When Li2CdSiSe2Te2 (C2) is calculated with DFT (PBEsol) (remark: without LO-TO splitting), the ω_max(Γ) is 419 cm⁻¹.